| Formula | Space group | Case | Method | Remark | Result |
|---|---|---|---|---|---|
| Cu₂CaAs₂ | #164 | - | HSE06 | - | DOS near EF (about ±0.4 eV) 0.421 states/eV per atom |
| Na4In3RhSe8 | R-3m | - | TPSS | doubtful: it includes the strain energy of another functional's geometry | formation energy from the elements -0.8 eV per atom |
| CuBO₂ | #122 | (110) slab, 15.2 Å thick film | PBEsol | - | VBM depth below vacuum 4.8 eV |
| Sn₂Pd₉Fe | #123 | neutral Pd vacancy defect (site 3 of 4), calculated in a cell of 24 atoms | PBEsol | - | DOS near EF (about ±0.4 eV) 0.665 states/eV per atom; spin polarization ratio near the Fermi energy -17.57 %; total spin magnetic moment of the cell 8.896 μ_B; max. atomic spin moment ms 3.390 μ_B |
| Au₂CaGe₂ | #139 | As atom occupying a Ge lattice site, site fraction 1/10 | r2SCAN | - | a-axis length 4.440 angstrom; c lattice constant 10.42 angstrom; average distance from the dopant site to its 5 nearest neighbors 2.705 angstrom; atomic volume change ΔΩ/Ω0 0.425 % |
| Si₂Te | - | two-dimensional structure | N12-SX | - | conduction band minimum below the vacuum level 3.8 eV |
| La₃Sb | #221 | - | HISS | - | DOS near EF (about ±0.2 eV) 1.010 states/eV per atom; Fermi velocity averaged over the Fermi surface 4.813 10⁵ m/s |
| Sn₂In₃Au₃ | #25 | (110) slab, 4.8 Å thick film | r2SCAN | doubtful: it includes the strain energy of another functional's geometry | surface energy 0.4 J m-2 |
| La₃CaTe₄ | #194 | Se atom occupying a Te lattice site (next to 3 Ca and 3 La), dopant: Se, 3.12% | PBEsol | - | DOS near EF (about ±0.4 eV) 0.594 states/eV per atom |
| Ti₂HfSb | #63 | (001) slab, 7.8 Å thick film | r2SCAN+SOC | doubtful: it includes the strain energy of another functional's geometry | surface energy 1.9 J m-2 |
| ZrMnSrN₃ | #11 | (110) slab, 9.0 Å thick film | PBEsol | - | nearest-neighbor distance averaged over all atoms 2.003 angstrom; separation of the film's two opposite outermost atomic planes 8.702 angstrom; separation of the closest pair of atoms 1.701 angstrom |
| Ga₄AuPt₃Ba₂ | #115 | Al atom occupying a Pt lattice site (4-fold site), site fraction 1/12 | N12 | - | DOS near EF (about ±0.4 eV) 0.554 states/eV per atom |
| SnNi₉Cr₂ | #123 | neutral Sn vacancy defect, supercell size: 48 atoms, reference: pure elements | SevenNet-l3i5 (machine-learned potential) | - | formation energy E_f 2.2 eV |
| NiTaSi | #166 | (11-20) slab, 7.7 Å thick film | r2SCAN | - | work function φ 4.4 eV |
| Al₃MnSc₃Si₂ | #189 | - | r2SCAN | not the ground state | a-axis length 6.602 angstrom; c lattice constant 4.042 angstrom; calculated density 3.558 g/cm^3; nearest-neighbor distance averaged over all atoms 2.639 angstrom; separation of the closest pair of atoms 2.563 angstrom |
| LaH₂Cl | - | neutral Cl vacancy defect in a sheet, calculated in a cell of 72 atoms | WC | - | total spin magnetic moment of the cell 1 μ_B; max. atomic spin moment ms 0.238 μ_B |